K2Cd3Te4(100) surface (Pnma) by r2SCAN+rVV10 → ionization potential (IP) 3.9 eV
Cs2ZnTe2 (Ibam) by r2SCAN+rVV10 → mean atomic volume 42 Å³/atom